DFT results

AlGa4N3As2 [P1] was studied in PET-OMat-S+D3(BJ) (machine-learned potential), where its incompressibility equals 114 GPa.
Ti3Rh3Pt3CuPd2 [P-1] was studied in r2SCAN meta-GGA, where its incompressibility equals 233 GPa.
Within PET-MAD-S 1.6+D3(BJ) (machine-learned potential), SnGe2SSe5 [Cm] is found to have an incompressibility of 41 GPa.
Within DFT (PBEsol), Cd2SnS2Se [P3m1] is found to have an incompressibility of 72 GPa.
Ag4Al3GaS8 [C2] was studied in PET-OMAD-S (machine-learned potential), where its incompressibility equals 71 GPa.
Within PET-OMAD-S (machine-learned potential), CuAu3Ag2In4Sn2 [Fmm2] is found to have an incompressibility of 74 GPa.
Ca4Mn5CuNi2As8 [Fmm2] was studied in PET-OMat-S (machine-learned potential), where its incompressibility equals 69 GPa.
Within PET-OMAD-S (machine-learned potential), V4InAlC2 [P-6m2] is found to have an incompressibility of 161 GPa.
Within PET-MAD-S 1.6 (machine-learned potential), Y4Al5Zn [Amm2] is found to have an incompressibility of 61 GPa.
Y10Ga3As3 [P-62m] was studied in MACE-MPA-0 (machine-learned potential), where its incompressibility equals 61 GPa.
Cu6Se3SCl4 [R3] was studied in MACE-MPA-0 (machine-learned potential), where its incompressibility equals 38 GPa.
Within HSE12s, Zn2SiGeP4 [I-4] is found to have an incompressibility of 89 GPa.
Within DFT (PBEsol), LiCu2TaSe4 [P-42m] is found to have an incompressibility of 23 GPa.
Within SevenNet-0 (machine-learned potential), Co3Pd5 [P4/mmm] is found to have an incompressibility of 166 GPa.
Within PET-OMAD-S (machine-learned potential), SrMg2Ag4 [I4/mmm] is found to have an incompressibility of 55 GPa.
Within SevenNet-0 (machine-learned potential), V4Co5 [I4/mmm] is found to have an incompressibility of 196 GPa.